* Ti5Ru6Ga (space group Immm, orthorhombic): DFT (r2SCAN) 3d orbital population per Ti atom (occupied states) 2.7, occupied Ti 3d band center relative to the Fermi level -2.42 eV, 4d orbital population per Ru atom (occupied states) 7.4, occupied Ru 4d band center relative to the Fermi level -2.56 eV, 4s orbital population per Ga atom (occupied states) 1.1, occupied Ga 4s band center relative to the Fermi level -7.26 eV
* TlCrGe2Br8 (space group P-3): r²SCAN+U+rVV10 valence band effective density of states Nv at room temperature 2.8e+20 cm⁻³, valence-band separation Ev1 − Ev2 within the VBM spin channel 0.20 eV, energy distance to the opposite-spin VBM 0.08 eV
* YCoSn (space group Pnma): DFT (r2SCAN) cell volume per atom 21 Å3/atom
* Sr2Au6Sn3 (space group P-62m, hexagonal): DFT (r2SCAN) average Bader volume of Sr 20.1 Å^3, average Bader volume of Au 27.3 Å^3, average Bader volume of Sn 22.9 Å^3
* C20H16Cl2N2O4Zn2 (space group P-1, triclinic): r²SCAN+rVV10 2p orbital population per C atom (occupied states) 2.8, normalized first moment of the occupied C 2p projected density of states about the VBM -4.15 eV, 2p orbital population per O atom (occupied states) 4.8, normalized first moment of the occupied O 2p projected density of states about the VBM -3.02 eV, 3p orbital population per Cl atom (occupied states) 5.7, normalized first moment of the occupied Cl 3p projected density of states about the VBM -0.62 eV
* Na3Pt9B5 (space group Cmcm, orthorhombic): DFT (r2SCAN) interband ε2 at 3 eV 11, interband ε2 at 5 eV 6.4
* Sc2SiAs (space group Cmcm, orthorhombic): DFT (r2SCAN) g(EF) 0.30 per eV per atom
* LaZrIn6 (space group P4/mmm, tetragonal): DFT (r2SCAN) interband ε2 at 3 eV 12, interband ε2 at 5 eV 9.1